* NaO8P3 in C2/m, monoclinic, -1% uniaxial strain along [001]: QSGW calculated band gap 9.47 eV
* HfSSe2TaTe in C2/m, monoclinic, +1.6% biaxial strain in the (010) plane, other dimensions held: r2SCAN+D3(BJ) calculated band gap 0.00 eV